DFT results

With r2SCAN+rVV10, we obtain for the reaction O-H* + AlMe3 → O-AlMe2* + CH4 (first ligand exchange) on dried amorphous SiO2, with strained, exposed Si and 1.4 free OH per nm² (A = 1.45 nm² per surface cell) (remark: this method missed its lab check on barriers; one patch of a glass that a learned potential made) an E$_{a}$ (relative to the adsorbed state) of 0.38 eV, a transition-state energy relative to the separated reactants of -0.66 eV and a reverse activation energy from the adsorbed products of 1.77 eV.